DFT results

Calculations on a neutral niobium vacancy defect (Vac(Nb)) (site 1 of 3) in Ir₄Nb₅Zn (space group No. 123) (supercell size: 40 atoms, reference: pure elements) with BEEF-vdW (remark: doubtful: it includes the strain energy of another functional's geometry) yield a formation energy of 2.1 eV.